First-principles data

PBEsol + spin-orbit coupling + Landauer transport run on Σ73 (11 5 0)[001] symmetric tilt grain boundary in bcc W (remark: the same calculation in r2SCAN missed its lab check) finished: resistance-area product = 1.45 fΩ m², 1 − T̄ (T̄ = mean electron transmission probability) = 53.6 %, area-normalised Landauer conductance, G/A = 0.3693 ×10¹⁵ S/m²
r2SCAN + Landauer transport run on the asymmetric 48.9° grain boundary (1 -4 0)/(-10 -2 7) (Σ51) in fcc Al (remark: this method missed its lab check) finished: resistance-area product = 0.407 fΩ m², average electron reflection coefficient, incident from the (1 4̄ 0) grain = 38.2 %, average electron reflection coefficient, incident from the (1̄0 2̄ 7) grain = 35.2 %, area-normalised Landauer conductance, G/A = 0.9015 ×10¹⁵ S/m²